Calculated properties

| formula | system | functional | remark | result |
|---|---|---|---|---|
| aqueous conversion of [Hg(SO4)2(H2O)4]²⁻ (octahedral, singlet, ligand bound by 2 sulfuryl O) to [Hg(SO4)2(H2O)3]²⁻ (square pyramidal, singlet, ligand bound by 2 sulfuryl O) | balanced by liquid water; ligand, in any protonation state: sulfate | ωB97M-V/SMD//B3LYP-D4 with 12 explicit outer waters and a learned potential's vibrations | not checked against measurements; unsure by about 10 kJ/mol | standard Gibbs energy change at 25 °C 3.0 kJ/mol |
| reaction Ni(dmap)2* → Ni(CH3N(CH3)CHCH(CH3)O)(dmap)* + H* on Ni/Si-terminated NiSi(111) precovered with 7.8 Ni per nm² | 1.54 nm² cell, dmap: 1-dimethylamino-2-propoxide | rev-vdW-DF2 | - | C-H distance in the transition state (breaking bond) 1.72 Å; magnitude of the transition state's imaginary frequency (rigid slab) 460 cm-1; net Bader charge on the adsorbate in the transition state -0.74 e; zero-point correction to the forward barrier -0.18 eV |